Computed values

With rev-vdW-DF2, we obtain for the decomposition of chemisorbed or physisorbed SiH3Cl to surface-bound SiH3 and Cl on Co/Si-terminated CoSi2(110) (remark: this method missed its lab check; it probably has a faster way to split) an activation barrier from the adsorbed reactant of 0.48 eV and an energy of the transition state relative to the gas-phase reactant of 0.04 eV. With scalar-relativistic LDA, we obtain for the Al + Sb system (two neutral atoms in free space) (lowest-energy electronic solution found, vs. two non-interacting atoms) (remark: not checked against measurements) an interaction energy (2 Å apart) of -0.978 eV, an interaction energy (2.2 Å apart) of -2.039 eV and an interaction energy (2.4 Å apart) of -2.538 eV.